Computed values

crystal & symmetry & system & functional & remark & surface energy [J/m²] \\
\hline
vanadium oxysulfate & Cc, no. 9 & (0 1 1) slab & r2SCAN+U+rVV10 & may be polar & 1.03 \\
Ni2Pt8Cu3Zn2Al & P4/mmm & (101) surface & r2SCAN & - & 1.63 \\
vanadium dioxide fluoride & P2_12_12_1, no. 19 & (0 1 0) slab & r2SCAN+rVV10 & perhaps lowered by a distortion & 0.69 \\
Rh2Ge3Te3 & P1 & (001) surface & r2SCAN+rVV10 & - & 0.80 \\
NaTh2S3 & P-3m1, no. 164 & (0001) slab, alternative termination & r2SCAN & - & 0.69 \\
ScHf4N5 & I4/m, no. 87 & (0 0 1) slab & r2SCAN & - & 1.67 \\
Pb8Ti15TcO39N & Pm, no. 6 & (1 0 0) slab & r2SCAN & - & 0.52 \\
NaSr4GaAs2Te3 & C2/c & (001) surface & r2SCAN+rVV10 & - & 0.48 \\